Computed values

When an SnS-type monolayer of GeS (at +4% biaxial strain, relaxed from a polar start) is calculated with PBEsol (remark: not checked against measurements), the lattice constant along the armchair axis is 4.193 Å, the lattice constant along the zigzag axis is 3.886 Å, the thickness between its outer atomic planes is 2.42 Å, the polar displacement of the metals along the armchair axis is 0.470 Å, the in-plane 2D polarization is 380 pC/m and the effective charge of a metal atom over its polar displacement is 4.1 e.